First-principles data

A (001)-oriented surface of Bi6MgNb3O18 (P1) (terminated by 2 O over 2 Bi, from the bulk band edges) was studied in r2SCAN meta-GGA, where its EA equals 5.13 eV.